Computed values

## Ag3Al5 (P4mm), neutral Al vacancy (site 1 of 5), 32-atom cell
DFT (PBEsol) results
density of states N(E) averaged over approximately EF ± 0.4 eV: 0.304 states/eV per atom

## Y3Ru2Al9 (Immm)
DFT (PBEsol) results
density of states N(E) averaged over approximately EF ± 0.4 eV: 0.407 states/eV per atom